DFT results

## BSG (Si30B8O72, B:Si = 4:15), one triplet O2 molecule, at one cell's bottleneck, in a ring of 8 Si, 2 B and 10 O atoms, centred 1.85 Å from the nearest atom of the undisturbed glass, closest contact O to O 2.44 Å
transition-state theory on r²SCAN+rVV10 results
remark: not checked against measurements; the glass is a bond-switching model; the search can miss sites where the gas takes an electron or reacts; uncertain by an order of magnitude or more; a real film may be far more permeable
log10 of the permeability in mol/(m s Pa) (that cell's, dilute gas, 25 °C): -28.8
log10 of the permeability in mol/(m s Pa) (that cell's, dilute gas, 200 °C): -23.7
log10 of the permeability in mol/(m s Pa) (that cell's, dilute gas, 400 °C): -21.0
log10 of the permeability in mol/(m s Pa) (that cell's, dilute gas, 900 °C): -18.2

## amorphous CaMgSi2O6, one triplet O2 molecule
transition-state theory on r²SCAN on r²SCAN+rVV10 geometries results
remark: not checked against measurements; a learned potential made the glass; the search can miss sites where the gas takes an electron or reacts; uncertain by an order of magnitude or more; a real film may be far more permeable; in some cells a lower path may be missing, or what the saddle joins is unconfirmed, or one of the path's saddles is unconfirmed, so the barrier may be too low, or the top is approximate, as no saddle converged
log10 of the permeability in mol/(m s Pa) (dilute gas, 25 °C, median over 5 cells): -46.5
log10 of the permeability in mol/(m s Pa) (dilute gas, 200 °C, median over 5 cells): -35.0
log10 of the permeability in mol/(m s Pa) (dilute gas, 400 °C, median over 5 cells): -29.0
log10 of the permeability in mol/(m s Pa) (dilute gas, 900 °C, median over 5 cells): -23.0

## SiN:H (Si-rich, amorphous, H content 13 at.%, model Si52N56H16), one NH3 molecule, at one cell's bottleneck, in a ring of 8 Si and 7 N atoms, centred 1.47 Å from the nearest atom of the undisturbed glass, closest contact H to H 1.57 Å
transition-state theory on r²SCAN+rVV10 results
remark: not checked against measurements; the glass is a bond-switching model; may hold only below about 10^5 Pa; for the intact gas, which may also react with the glass; one of the path's saddles is unconfirmed, so the barrier may be too low; a lower path may be missing; uncertain by an order of magnitude or more; a real film may be far more permeable
log10 of the permeability in mol/(m s Pa) (that cell's, dilute gas, 25 °C): -71.9

## glassy Na2Si2O5, one H2O molecule
transition-state theory on rev-vdW-DF2 on r²SCAN+rVV10 geometries results
remark: not checked against measurements; a learned potential made the glass; for the intact gas, which may also react with the glass; uncertain by an order of magnitude or more; a real film may be far more permeable; in some cells one of the path's saddles is unconfirmed, so the barrier may be too low, or a lower path may be missing
log10 of the permeability in mol/(m s Pa) (dilute gas, 200 °C, median over 5 cells): -20.9
log10 of the permeability in mol/(m s Pa) (dilute gas, 400 °C, median over 5 cells): -19.5

## glassy GeO2, one N2 molecule
transition-state theory on rev-vdW-DF2 on r²SCAN+rVV10 geometries results
remark: not checked against measurements; a learned potential made the glass; uncertain by an order of magnitude or more; a real film may be far more permeable; in some cells the top is approximate, as no saddle converged
log10 of the permeability in mol/(m s Pa) (dilute gas, 25 °C, median over 5 cells): -29.2
log10 of the permeability in mol/(m s Pa) (dilute gas, 200 °C, median over 5 cells): -24.0
log10 of the permeability in mol/(m s Pa) (dilute gas, 400 °C, median over 5 cells): -21.3

## amorphous GeS2, one HF molecule
transition-state theory on rev-vdW-DF2 on r²SCAN+rVV10 geometries results
remark: not checked against measurements; a learned potential made the glass; uncertain by an order of magnitude or more; a real film may be far more permeable
log10 of the permeability in mol/(m s Pa) (dilute gas, 200 °C, median over 5 cells): -15.0
log10 of the permeability in mol/(m s Pa) (dilute gas, 400 °C, median over 5 cells): -14.9

## glassy TiSi2O6, one CO2 molecule
transition-state theory on PBE0-D3(BJ) on r²SCAN+rVV10 geometries results
remark: not checked against measurements; a learned potential made the glass; may hold only below about 10^3 Pa; for the intact gas, which may also react with the glass; uncertain by an order of magnitude or more; a real film may be far more permeable; in some cells counted from a lower form of the glass
log10 of the permeability in mol/(m s Pa) (dilute gas, 25 °C, median over 5 cells): -34.5

## normal-density SiO2 continuous random network generated by bond switching, one HCl molecule, at the bottleneck of one simulation cell, centered 2.49 Å from the nearest atom of the unperturbed glass, shortest guest–host contact H···O 2.55 Å
transition-state theory on r²SCAN+rVV10 results
remark: not checked against measurements; the glass is a bond-switching model; may hold only below about 10^5 Pa; the gas only turns or shifts at the saddle; the top is approximate, as no saddle converged; uncertain by an order of magnitude or more; a real film may be far more permeable
log10 of the permeability in mol/(m s Pa) (that cell's, dilute gas, 25 °C): -22.8

## amorphous SiOₓ with x = 1.5 (modelled as Si44O66), one Ar atom, at one cell's bottleneck, in a ring of 8 Si and 7 O atoms, centred 2.11 Å from the nearest atom of the undisturbed glass, closest contact Ar to O 2.58 Å
transition-state theory on r²SCAN+rVV10 results
remark: not checked against measurements; the glass is a bond-switching model; uncertain by an order of magnitude or more; a real film may be far more permeable
log10 of the permeability in mol/(m s Pa) (that cell's, dilute gas, 25 °C): -33.9
log10 of the permeability in mol/(m s Pa) (that cell's, dilute gas, 200 °C): -26.6
log10 of the permeability in mol/(m s Pa) (that cell's, dilute gas, 400 °C): -22.9
log10 of the permeability in mol/(m s Pa) (that cell's, dilute gas, 900 °C): -19.1

## glassy InGaZnO4, one Ar atom, at the bottleneck of one simulation cell, centered 0.75 Å from the nearest atom of the unperturbed glass, shortest guest–host contact Ar···In 2.70 Å
transition-state theory on r²SCAN+rVV10 results
remark: not checked against measurements; a learned potential made the glass; bonds of the glass change; the gas only turns or shifts at the saddle; a lower path may be missing; uncertain by an order of magnitude or more; a real film may be far more permeable
log10 of the permeability in mol/(m s Pa) (that cell's, dilute gas, 25 °C): -88.1
log10 of the permeability in mol/(m s Pa) (that cell's, dilute gas, 200 °C): -60.8
log10 of the permeability in mol/(m s Pa) (that cell's, dilute gas, 400 °C): -46.9

## glassy HfO2, one triplet O2 molecule, at one cell's bottleneck, in a ring of 4 Hf and 4 O atoms, centred 1.77 Å from the nearest atom of the undisturbed glass, closest contact O to O 2.09 Å
transition-state theory on r²SCAN+rVV10 results
remark: not checked against measurements; a learned potential made the glass; the search can miss sites where the gas takes an electron or reacts; for the intact gas, which may also react with the glass; the gas is partly an ion, which semilocal DFT favours; some of the gas's spin passes to the glass; a lower path may be missing; uncertain by an order of magnitude or more; a real film may be far more permeable
log10 of the permeability in mol/(m s Pa) (that cell's, dilute gas, 25 °C): -85.5
log10 of the permeability in mol/(m s Pa) (that cell's, dilute gas, 200 °C): -59.8
log10 of the permeability in mol/(m s Pa) (that cell's, dilute gas, 400 °C): -46.7

## amorphous HfAl2O5, one Kr atom, at one cell's bottleneck, in a ring of 1 Al, 4 Hf and 5 O atoms, centred 1.61 Å from the nearest atom of the undisturbed glass, closest contact Kr to Al 2.43 Å
transition-state theory on r²SCAN+rVV10 results
remark: not checked against measurements; a learned potential made the glass; bonds of the glass change; a lower path may be missing; uncertain by an order of magnitude or more; a real film may be far more permeable
log10 of the permeability in mol/(m s Pa) (that cell's, dilute gas, 25 °C): -143.1
log10 of the permeability in mol/(m s Pa) (that cell's, dilute gas, 200 °C): -95.5
log10 of the permeability in mol/(m s Pa) (that cell's, dilute gas, 400 °C): -71.4

## amorphous Al3O3N, one triplet O2 molecule
transition-state theory on PBE0-D3(BJ) on r²SCAN+rVV10 geometries results
remark: not checked against measurements; a learned potential made the glass; the search can miss sites where the gas takes an electron or reacts; for the intact gas, which may also react with the glass; may be too low, as a cell with no path isn't counted; uncertain by an order of magnitude or more; a real film may be far more permeable; in some cells the gas reacts beyond the saddle, or the gas is partly an ion, which semilocal DFT favours, or some of the gas's spin passes to the glass, or the barrier is only a lower bound for its path, or a lower path may be missing
log10 of the permeability in mol/(m s Pa) (dilute gas, 25 °C, median over 4 cells): -100.3
log10 of the permeability in mol/(m s Pa) (dilute gas, 200 °C, median over 4 cells): -69.2
log10 of the permeability in mol/(m s Pa) (dilute gas, 400 °C, median over 4 cells): -53.3

## glassy As2Se3, one triplet O2 molecule
transition-state theory on rev-vdW-DF2 on r²SCAN+rVV10 geometries results
remark: not checked against measurements; a learned potential made the glass; the search can miss sites where the gas takes an electron or reacts; uncertain by an order of magnitude or more; a real film may be far more permeable; in some cells a lower path may be missing, or the top is approximate, as no saddle converged, or what the saddle joins is unconfirmed, or the barrier is only a lower bound for its path, or one of the path's saddles is unconfirmed, so the barrier may be too low
log10 of the permeability in mol/(m s Pa) (dilute gas, 25 °C, median over 5 cells): -24.1
log10 of the permeability in mol/(m s Pa) (dilute gas, 200 °C, median over 5 cells): -20.7
log10 of the permeability in mol/(m s Pa) (dilute gas, 400 °C, median over 5 cells): -18.9